DFT results

crystal & space group & case & functional & remark & result \\
\hline
trigonal ScNb3Fe8 & P-3m1 & - & PBEsol+DMFT at 600 K with a fixed double counting, paramagnetic & - & paramagnet's gap by DMFT 0.0 eV; mass enhancement by DMFT 2.01; electronic heat capacity coefficient γ by DMFT, per formula unit 98.9 mJ/(mol K²); largest instantaneous local moment along one axis by DMFT 2.03 μB; paramagnet's largest lasting local moment along one axis by DMFT 0.92 μB \\
orthorhombic Ba3Sc2P4 & Pnma & - & DFT-r2SCAN & - & formation energy -1.41 eV/atom \\
tetragonal SrNb2O5 & I-4m2 & - & DFT-r2SCAN & - & volume 12.4 Å³/atom \\
LaMoN3 & Ama2 & - & DFT-r2SCAN & - & bulk modulus 118 GPa \\
orthorhombic Nb3C2 & Fddd & - & DFT-r2SCAN & - & net magnetic moment 0.00 μB/atom \\
Co2In2Si3 & P-3m1 & - & DFT-r2SCAN & - & largest atomic moment 0.96 μB; size of the spin polarisation at Fermi level 5 % \\
trigonal MoCrAl2Ge2 & P3_112 & - & DFT-r2SCAN & - & density 6.56 g/cm³; cohesive energy 4.18 eV/atom; states at Fermi level 0.255 per eV per atom \\
hexagonal NiGaTe2 & P-6m2 & - & r2SCAN+rVV10 & the magnetic order is undecided & net magnetic moment 0.10 μB/atom \\
orthorhombic NbPdS3 & Pmc2_1 & - & r2SCAN+rVV10 & - & density 5.16 g/cm³; energy above competing phases 42 meV/atom; cohesive energy 4.98 eV/atom \\
Ta10Ag10Zn17Ge4 & P4/m & - & DFT-r2SCAN & - & computed band gap 0.00 eV \\
Sc4MnRh6Si6 & Im-3m & - & DFT-r2SCAN & - & largest atomic moment 3.46 μB; magnetisation 0.00 T; size of the spin polarisation at Fermi level 0.00 %; lead of parallel spins over the best other order -38 meV per magnetic atom \\
trigonal MoAl4C3 & P-3m1 & - & DFT-r2SCAN & - & volume 12.3 Å³/atom \\
monoclinic Ga2Sn2O5 & P2/c & - & r2SCAN+rVV10 & - & density 5.95 g/cm³; energy above competing phases 47 meV/atom; cohesive energy 4.82 eV/atom \\
Mg2SiO4 & Pbam & (111) surface & DFT-r2SCAN & - & ionization energy 6.10 eV \\
trigonal GdInO2 & P3m1 & - & DFT-r2SCAN & - & density 7.56 g/cm³; energy above competing phases 51 meV/atom \\
tetragonal V3Fe5Zn2 & P4mm & - & DFT-r2SCAN & - & volume 12.9 Å³/atom \\
orthorhombic Ta2BC & Cmcm & - & DFT-r2SCAN & - & bulk modulus 301 GPa \\
orthorhombic LaMn2N3 & Immm & - & DFT-r2SCAN & - & formation energy -0.98 eV/atom \\
orthorhombic LaYIrO5 & Pnma & - & DFT-r2SCAN & - & formation energy -2.58 eV/atom \\
cubic MgVO2 & Fd-3m & - & DFT-r2SCAN & - & largest atomic moment 2.11 μB; magnetisation 0.00 T; lead of parallel spins over the best other order -315 meV per magnetic atom \\
Li3MnAl2NbO7 & Pc & - & DFT-r2SCAN & - & density 4.43 g/cm³; energy above competing phases 36 meV/atom; cohesive energy 5.64 eV/atom \\
orthorhombic Li2Fe3O5 & Cmcm & - & r2SCAN+U & - & density 4.66 g/cm³; energy above competing phases 26 meV/atom \\
MgCr(CO3)2 & P-1 & - & r2SCAN+U+rVV10 & - & net magnetic moment 0.00 μB/atom \\
rhombohedral Li2BeTc4N8 & R-3m & - & r2SCANh & - & computed band gap 0.75 eV \\